{"formula": "Cs2 F24 K6 Rb6 Si4 Te3", "sg": "R-3m, no. 166", "case": "anion: Te", "xc": "r²SCAN", "energy change on hydrolysis to give H2Te [eV per H₂O]": 0.07}
{"formula": "Al2 Li1 Mg15 Te18", "sg": "P-1, no. 2", "case": "anion: Te", "xc": "r²SCAN", "energy change on hydrolysis to give H2Te [eV per H₂O]": -1.31}